Within r²SCAN, Ge incorporated in Si(001) at ε = −1% under As exposure with Δμ(As) = −0.1 eV is found to have a surface energy γ of 0.492 J m-2, a surface-clearing potential of -0.975 eV, an average surface stress f of 1.85 N/m, a separation from the nearest phase boundary of 0.87 eV and a segregation energy (E$_{segr}$) of -0.00341 eV.